Computed values

Within r2SCAN+rVV10, Pb4Zn4S7Se [P3m1] is found to have a lattice parameter a of 3.914 Å, a c-axis lattice parameter of 31.42 Å, a mass density of 5.552 g cm⁻³ and a ⟨dNN⟩ of 2.500 Å.